Simulation summary

| compound | system | theory | remark | stable defect charge at EF = EV of 1L-MoS₂ [e] | energetically favored charge state for a Fermi energy at the bottom of the conduction band of single-layer MoS₂ [e] |
|---|---|---|---|---|---|
| interstitial O atom close to the interface of amorphous HfO₂ with single-layer MoS₂ | 0.4 Å into the monolayer MoS2 from interface 1, bonded to 3 Hf at charge +1, bonded to 3 Hf at charge -2 | HSE06+D3(BJ) | one site in one model; shallow levels aren't counted; includes a wider rearrangement of the stack; the defect moves or rebonds away from this site; its depth differs with its charge | 0.00 | -2 |